Simulation summary

perovskite CaTiO3 with 3 Sn for Ti in 8 formula units, one quasi-random cell, stress-free
functional: r²SCAN+rVV10
remark: not checked against measurements
total energy relative to the perovskite end members (0.625 CaTiO3 + 0.375 CaSnO3): 38.9 meV per formula unit